DFT results

Within PET-OMAD-S (machine-learned potential), MgPt<sub>5</sub> in Cmmm, No. 65 (+0.75% uniaxial strain along [100]) is found to have an E<sub>strained</sub> − E<sub>unstrained</sub> of 0.427 meV atom⁻¹ and a uniaxial stress (tension positive) of 1.223 GPa. ordered Mg<sub>0.75</sub>Zn<sub>0.25</sub>O in Cmmm, No. 65 (+2.4% biaxial strain in the (001) plane) was studied in rigid-ion Morse (force field), where its E<sub>strained</sub> − E<sub>unstrained</sub> equals 11.28 meV atom⁻¹ and its average in-plane stress (tensile positive) equals 7.739 GPa. Within r²SCAN, Ba<sub>4</sub>Ge<sub>3</sub>O<sub>10</sub> in I4/mmm, No. 139 (-1.5% uniaxial strain along [110]) is found to have an E<sub>strained</sub> − E<sub>unstrained</sub> of 2.482 meV atom⁻¹ and a uniaxial stress (tension positive) of -4.076 GPa. ZrSnO<sub>4</sub> in I-4m2, No. 119 (+1.6% biaxial strain in the (001) plane) was studied in TM, where its E<sub>strained</sub> − E<sub>unstrained</sub> equals 4.723 meV atom⁻¹ and its average in-plane stress (tensile positive) equals 3.587 GPa.